First-principles data

Q: What does r2SCAN+D3(BJ) give for AlB5N6 (P3m1)?
A: The density of states within about 0.4 eV of the Fermi energy is 0.105 states/eV per atom.

Q: What does r²SCAN give for Nb2O8TiV (Cm, monoclinic) (-1.6% isotropic strain within the (001) plane)?
A: The density of states within about 0.4 eV of the Fermi energy is 0.210 states/eV per atom, the spin polarisation of the electronic states near the Fermi level is 51.63 % and the maximum site-projected spin moment is 1.327 Bohr magnetons.

Task: estimate the PW91 result for C2N5Nb6W (P3m1, trigonal) (+1% isotropic strain within the (0001) plane).
Answer: density of states within about 0.4 eV of the Fermi energy 0.300 states/eV per atom

Task: estimate the LDA result for HfMn6Sn6 (P6/mmm, hexagonal) (remark: doubtful: the average over energy may be far from the value at the Fermi level itself, and can even change the other way).
Answer: density of states within about 0.4 eV of the Fermi energy 0.566 states/eV per atom and spin polarisation of the electronic states near the Fermi level -1.75 %

Task: estimate the AM05 result for FeIn4MnO8 (F-43m, cubic) (remark: not the ground state; doubtful).
Answer: density of states within about 0.4 eV of the Fermi energy 0.243 states/eV per atom and spin polarisation of the electronic states near the Fermi level -90.25 %

Q: What does GGA-PBE give for CoPRe (Pnma, orthorhombic) (sheared by +1.12% between the [010] and [100] axes)?
A: The density of states within about 0.4 eV of the Fermi energy is 0.814 states/eV per atom, the strain energy is 0.430 meV/atom and the τ is 1.060 GPa.

Q: What does r²SCAN give for Se4SnTi (Pmn21, orthorhombic)?
A: The density of states within about 0.4 eV of the Fermi energy is 0.304 states/eV per atom.

Q: What does LDA give for MoN2Ti (P3m1, trigonal)?
A: The density of states within about 0.4 eV of the Fermi energy is 0.452 states/eV per atom.

Q: What does GGA-PBEsol give for Ge4Ir5Ni3 (Pmm2, orthorhombic)?
A: The density of states within about 0.4 eV of the Fermi energy is 0.581 states/eV per atom.

Q: What does r2SCAN+D3(BJ) give for NbW3S8 (Pmm2) (+3.6% biaxial strain in the (010) plane, other dimensions held)?
A: The density of states within about 0.4 eV of the Fermi energy is 0.201 states/eV per atom, the strain energy is 40.72 meV/atom and the mean biaxial stress (tension positive) is 9.344 GPa.

Task: estimate the r2SCAN+rVV10 result for PtSeTe (P-3m1) (P-3m1 order with 50% unlike pairs).
Answer: density of states within about 0.4 eV of the Fermi energy 0.333 states/eV per atom

Q: What does TPSS give for CN3Nb4 (Pmm2, orthorhombic) (sheared by +2.25% between the [100] and [001] axes)?
A: The density of states within about 0.4 eV of the Fermi energy is 0.317 states/eV per atom, the strain energy is 3.553 meV/atom and the τ is 4.551 GPa.

Task: estimate the SCAN result for SrZn2 (Cmmm).
Answer: density of states within about 0.4 eV of the Fermi energy 0.653 states/eV per atom

Task: estimate the LDA result for NbS8Sn3 (Pm, monoclinic) (remark: doubtful).
Answer: density of states within about 0.4 eV of the Fermi energy 0.182 states/eV per atom

Q: What does GGA-PBEsol give for Mo2N3W (C2/m, monoclinic) (+3% isotropic strain within the (001) plane)?
A: The density of states within about 0.4 eV of the Fermi energy is 0.466 states/eV per atom, the strain energy is 36.32 meV/atom and the mean biaxial stress (tension positive) is 18.70 GPa.

Task: estimate the LAK result for PtSe4W (Pmn21, orthorhombic).
Answer: density of states within about 0.4 eV of the Fermi energy 0.509 states/eV per atom

Q: What does GGA-PBEsol give for Hf5N6Nb (C2/m, monoclinic) (+2% [100] uniaxial strain, lateral dimensions fixed)?
A: The density of states within about 0.4 eV of the Fermi energy is 0.316 states/eV per atom, the strain energy is 7.195 meV/atom and the uniaxial normal stress (compression negative) is 10.28 GPa.

Task: estimate the LDA result for HfN4TaV2 (P3m1, trigonal).
Answer: density of states within about 0.4 eV of the Fermi energy 0.403 states/eV per atom

Task: estimate the GGA-PBEsol result for Co2Ni3Si10 (Immm, orthorhombic) (under uniaxial strain of +1.6% in the [010] direction).
Answer: density of states within about 0.4 eV of the Fermi energy 0.172 states/eV per atom, strain energy 1.629 meV/atom and uniaxial normal stress (compression negative) 2.375 GPa

Task: estimate the SCAN result for HfCr2 (P63/mmc).
Answer: density of states within about 0.4 eV of the Fermi energy 0.822 states/eV per atom

Task: estimate the GGA-PBEsol result for Al6CoNiRu (P-3m1, trigonal) (P-3m1 ordering, 0% unlike pairs).
Answer: density of states within about 0.4 eV of the Fermi energy 0.512 states/eV per atom and E − E(P3m1 ordering) -1.305 meV/atom

Task: estimate the GGA-PBEsol result for Cu2SSe (P3m1, trigonal).
Answer: density of states within about 0.4 eV of the Fermi energy 0.325 states/eV per atom

Q: What does GGA-PBEsol give for AuCu5Sn6 (P-3m1, trigonal) (under an applied pressure of 8 GPa)?
A: The density of states within about 0.4 eV of the Fermi energy is 0.294 states/eV per atom.

Q: What does LDA give for C4Ge3Si5 (Pm, monoclinic) (-1.6% isotropic strain within the (100) plane)?
A: The density of states within about 0.4 eV of the Fermi energy is 0.178 states/eV per atom.